Calculated properties

Calculations on the reaction Al-O + HF → Al-F + H-O of one molecule with one Al-O bond in amorphous-phase Zr$_{2}$Al$_{2}$O$_{7}$ (for a representative 1.85 Å bond between the Al under attack (bound to 6 O) and the leaving-group O (bound to 2 Al and 1 Zr, at 111° and 114° to the bond)) with r2SCAN on r2SCAN+rVV10 geometries (remark: the same calculation in r2SCAN+rVV10 missed its lab check on reaction energies; a learned potential made the glass; other bonds change too; the search is unsure in glasses with a metal; the molecule falls apart with no barrier; the attacked bond doesn't fully break) yield an energy of the product minus that of the free molecule plus the empty glass of -0.34 eV. Calculations on an O vacancy in amorphous In-Ga-Zn oxide (In:Ga:Zn = 1:2:1) (171-atom sample no. 6) with HISS + transition-state theory with r2SCAN prefactors (remark: a learned potential made the glass; not checked against measurements) yield a log10 D$_{eff}$ [cm²/s] (T = 100 °C, E$_{F}$ = CBM, trapping at q = 0) of -28.7, a log10 D$_{eff}$ [cm²/s] (T = 200 °C, E$_{F}$ = CBM, trapping at q = 0) of -22.7, a log10 D$_{eff}$ [cm²/s] (T = 300 °C, E$_{F}$ = CBM, trapping at q = 0) of -18.8 and a log10 D$_{eff}$ [cm²/s] (T = 400 °C, E$_{F}$ = CBM, trapping at q = 0) of -16.0. Calculations on the aqueous conversion of [Al(HO2)2(H2O)4]⁺ (octahedral, singlet, ligand bound by 2 O, protonated at O ×2) to [Al(HO2)2(H2O)3]⁺ (trigonal bipyramidal, singlet, ligand bound by 2 O, protonated at O ×2) (balanced by liquid water; ligand, in any protonation state: peroxide) with PBE0-D3(BJ)/SMD//B3LYP-D4 with no outer waters (remark: not checked against measurements) yield a standard Gibbs energy change (ΔG°, 25 °C) of 13.2 kJ mol⁻¹. With transition-state theory on ωB97M-V//PBE0-D3(BJ), we obtain for the gas-phase reaction GeMe3(NEtMe) → GeHMe3 + MeN=CHMe (remark: not checked against measurements) a log10 of the high-pressure-limit unimolecular rate constant k∞ in s⁻¹ at 200 °C of -21.3, a log10 of the high-pressure-limit unimolecular rate constant k∞ in s⁻¹ at 300 °C of -15.2 and a log10 of the high-pressure-limit unimolecular rate constant k∞ in s⁻¹ at 400 °C of -10.9. Calculations on Mn on Ge's site in GeSi3 (P-4m2) (an ordered alloy) with HSE06 hybrid DFT (remark: this method missed its lab check) yield a lower end of the stable charge-state range of -1 e. Calculations on a Ga atom (with a share of the trapped electrons; neighbours O at 1.85, 1.88 and 1.90 Å; nearest metal In at 2.55 Å; 1.7 Å from the defect) at an O vacancy (charge 0; the missing O was bonded to 1 In, 1 Ga and 2 Zn; nearest metals Ga at 1.7 Å, In at 1.9 Å, Zn at 2.4 Å, Zn at 2.9 Å and Zn at 2.9 Å) in amorphous InGaZnO_x (In/Ga/Zn molar ratio 3/1/2) with HSE06 ΔSCF on r2SCAN geometries (remark: not checked against measurements; a learned potential made the glass; includes a lasting rearrangement of the glass) yield a ΔE$_{B}$(Ga 2p) with respect to the pristine-film Ga average of -0.18 eV. With harmonic transition-state theory on optB88-vdW//rev-vdW-DF2, we obtain for dissociation of adsorbed Ru(cyclo[C(CHCH$_{3}$)CHCHCHCHCH])(CH$_{2}$CHCHCH$_{2}$) into Ru(CH$_{2}$CHCHCH$_{2}$)* and cyclo[C(CHCH$_{3}$)CHCHCHCHCH]* on Ru(10$\bar{1}$1) (remark: the same calculation in rev-vdW-DF2 missed its lab check on barriers; a bond is so stretched that an adsorbate may be little more than its pieces; no saddle, and the path may rise further) a log10(k$_{1}$/s⁻¹), forward step, T = 200 °C of 11.3, a log10(k$_{1}$/s⁻¹), forward step, T = 300 °C of 11.5 and a log10(k$_{1}$/s⁻¹), forward step, T = 400 °C of 11.7. Calculations on WSe$_{2}$ (4 ML, layer sequence AbA BcB CbC BaB) (stacking sequence read from the bottom up, capital letters denote anions) with DFT-LDA (remark: not checked against measurements) yield a V_2 − V_1 (mean electrostatic potential at each layer's atoms, layers numbered from the bottom) of -50.6 mV, a V_3 − V_2 (mean electrostatic potential at each layer's atoms, layers numbered from the bottom) of -2.4 mV and a V_4 − V_3 (mean electrostatic potential at each layer's atoms, layers numbered from the bottom) of -76.7 mV. With harmonic transition-state theory on optB88-vdW//rev-vdW-DF2, we obtain for the elementary step CH$_{3}$CC* + * → CH$_{2}$CC* + H* on Co(0001) (remark: the same calculation in rev-vdW-DF2 missed its lab check on barriers) a log10(k$_{1}$/s⁻¹), forward step, T = 200 °C of 5.5, a log10(k$_{1}$/s⁻¹), forward step, T = 300 °C of 6.8, a log10(k$_{1}$/s⁻¹), forward step, T = 400 °C of 7.7 and a log10 k$_{b}$ (s⁻¹ per site, unit coverages) at 300 °C of 8.7. With harmonic transition-state theory on RPBE//rev-vdW-DF2, we obtain for the SiF$_{3}$CH$_{3}$* → SiF$_{2}$CH$_{3}$* + F* step on the Si-terminated RhSi(011) slab (MnP prototype, axes b < a < c) (remark: the reactant is unbound in this method, so this means little) a log10(k$_{1}$/s⁻¹), forward step, T = 200 °C of 0.3, a log10(k$_{1}$/s⁻¹), forward step, T = 300 °C of 2.3 and a log10(k$_{1}$/s⁻¹), forward step, T = 400 °C of 3.8. Calculations on the etch step (*O)3SiF + FNO(g) → (*O)2SiF2 + *ONO (FNO breaking the Si-O back bond) on F/α-cristobalite SiO$_{2}$(101) at a coverage of 4.9 nm⁻² (cell area 1.63 nm²) with HSE06-D3(BJ)//r2SCAN+rVV10 yield a calculated band gap of the thin slab before the reaction step, including surface states of 8.23 eV, a slab HOMO energy vs. vacuum before the reaction step of -10.3 eV, a pre-reaction lowest unoccupied energy level of the slab with respect to vacuum of -2.07 eV and a calculated HOMO–LUMO gap of the thin slab with the reaction products adsorbed, including surface states of 4.86 eV. With r2SCAN+SOC, we obtain for L21 AlScCu$_{2}$ (remark: not checked against measurements) a S$_{F}$, summed over both spins of 24.6 Å⁻², an average carrier speed at the Fermi level of 6.71 ×10⁵ m/s and a g(E$_{F}$), electronic density of states per atom at the Fermi level of 0.365 states/(eV atom).